Computed values

AuPtCl4 in P-1
functional: r²SCAN+rVV10 shifted to the HSE06 gap
coefficient of direct absorption for 589 nm light: 14 per μm

1T-PtS2 in P-3m1
functional: HSE06 with spin–orbit coupling
undoped c-axis Seebeck coefficient at 600 K: -175 μV/K